Calculated properties

Crystal; Symmetry; System; Functional; Remark; Ionization potential [eV]
AuSrP; P-6m2, #187; (11-20) face, 4.3 Å thick film; PBEsol; -; 3.10
PbCd2STe2; P3m1; (11-20) surface, 9.3 Å film; sX-LDA; -; 5.43
PdF4; -; (100) film, about 12 Å thick; vdW-DF3-opt2; -; 8.88
TiZrThO6; Cm, #8; (010) face, 3.9 Å thick film; HSE06; -; 7.73
In4AlAs3Sb2; R3m; (11-20) surface, 6.5 Å film; PBEsol; -; 4.89
Au2TlRbI4; I222, #23; (010) face, 4.3 Å thick film; r2SCAN+rVV10; -; 5.89
SiTe2 (silicon ditelluride); -; Sn substitutional on Si in a sheet, substitution level 1/8; BLYP; doubtful; 4.94
ordered Hg0.5Zn0.5Se; Pna2_1, #33; (100) face, 3.6 Å thick film; PBEsol; -; 5.52